Computed values

* RhSi (Pnma, No. 62), O atoms dispersed at random in the lattice interstices, concentration of 12.0 per 100 host sites: LDA on PBEsol geometries (remark: a cell changed shape, which a film might not allow) density of states at the Fermi level 0.33 states/(eV atom)